- rhombohedral Sc₄CuZn₂Al in R-3m, #166: r²SCAN unscreened Drude plasma frequency ħω_p 3.85 eV, minimum unscreened plasma energy over polarizations 3.79 eV, energy of the lowest plasmon mode 13.47 eV, solar absorptance at zero transmittance 48 %, luminous transmittance T_lum for a 10 nm thin film 28 %, bandwidth of hyperbolic dispersion 0.00 eV